Simulation summary

In2Al2NAs3 (space group No. 6), uniaxial strain ∥ [100]: +2.4%, transverse dimensions constant; WC; DOS within ~0.2 eV of EF 0.087 states/eV per atom; E(ε) − E(0) 3.639 meV/atom; longitudinal stress in uniaxial tension (+) or compression (−) 2.225 GPa
L12 scandium trialuminide, 4 GPa; DFT-PBE; DOS within ~0.2 eV of EF 0.318 states/eV per atom; average vF 7.345 10⁵ m/s; orientationally averaged unscreened plasma frequency 5.812 eV; mean ρ0 × λ over crystal directions 12.99 10⁻¹⁶ Ω m²
Pt2Pd3Ge2Si3 (space group P3m1), on the lattice of Pt2Ni3Ge2Si3; DFT-PBEsol; DOS within ~0.2 eV of EF 0.344 states/eV per atom
CoNiSi (space group F-43m); DFT-r2SCAN; DOS within ~0.2 eV of EF 1.148 states/eV per atom; average vF 2.678 10⁵ m/s; spin polarization near the Fermi level -63.72 %; largest local spin magnetic moment μ_spin 1.730 μ_B
EuZn2Ge2 (space group I4/mmm), on the lattice of EuNi2Ge2; DFT-PBE (remark: doubtful); DOS within ~0.2 eV of EF 0.384 states/eV per atom; spin polarization near the Fermi level 34.91 %
SnPtTe4 (space group No. 10), -1.2% [010] uniaxial strain; LAK; DOS within ~0.2 eV of EF 0.305 states/eV per atom
Co4HfZrSi4 (space group No. 65), +1.8% [010]/[100] shear strain; DFT-PBEsol; DOS within ~0.2 eV of EF 0.521 states/eV per atom; E(ε) − E(0) 1.632 meV/atom; shear stress 2.214 GPa
NaAgB2C2 (space group No. 164); rev-vdW-DF2; DOS within ~0.2 eV of EF 0.129 states/eV per atom
B2 InY; PBEsol+SOC; DOS within ~0.2 eV of EF 0.540 states/eV per atom; average vF 4.357 10⁵ m/s
TaSi4CGe4 (space group No. 44); vdW-DF-C09; DOS within ~0.2 eV of EF 0.403 states/eV per atom
SbNbH8 (space group No. 65); DFT-PBE; DOS within ~0.2 eV of EF 0.290 states/eV per atom
Ta2NbMoP4 (space group No. 25); DFT-PBEsol; DOS within ~0.2 eV of EF 0.322 states/eV per atom
HfGeN2 (space group No. 123); DFT-PBE; DOS within ~0.2 eV of EF 0.355 states/eV per atom; average vF 6.999 10⁵ m/s; Voigt–Reuss–Hill shear modulus 81.94 GPa; VRH Young's modulus 214.9 GPa; elastic stiffness c11 324.5 GPa; elastic stiffness c12 138.5 GPa
PtCuSn2 (space group Pnnm); WC; DOS within ~0.2 eV of EF 0.395 states/eV per atom
La4InSnGe4 (space group P4/m); DFT-r2SCAN (remark: doubtful); DOS within ~0.2 eV of EF 0.450 states/eV per atom
copper(II) oxide (CuO) (space group No. 131); AM05; DOS within ~0.2 eV of EF 0.560 states/eV per atom; average vF 2.955 10⁵ m/s
NbMoO5 (space group I4mm); DFT (LDA); DOS within ~0.2 eV of EF 0.285 states/eV per atom
TaPtS2Se2 (space group No. 12); DFT (LDA); DOS within ~0.2 eV of EF 0.586 states/eV per atom
platinum dialuminide (PtAl2) (space group No. 139), under biaxial strain of -3% in the (001) plane; DFT-PBEsol; DOS within ~0.2 eV of EF 0.225 states/eV per atom; average vF 9.665 10⁵ m/s
WMoN2 (space group No. 164), under biaxial strain of +3.6% in the (0001) plane; DFT-PBE; DOS within ~0.2 eV of EF 0.451 states/eV per atom; average vF 6.918 10⁵ m/s
Li4CoZnIn2 (space group R3m), +1.6% biaxial strain in the (10-10) plane; DFT-r2SCAN; DOS within ~0.2 eV of EF 0.442 states/eV per atom
CoAgCu2Al6 (space group P3m1); WC; DOS within ~0.2 eV of EF 0.200 states/eV per atom
NiSbSe4 (space group P2/m); DFT-PBE; DOS within ~0.2 eV of EF 0.511 states/eV per atom
CuSnO2 (space group No. 99); r2SCAN+rVV10; DOS within ~0.2 eV of EF 0.374 states/eV per atom; average vF 3.817 10⁵ m/s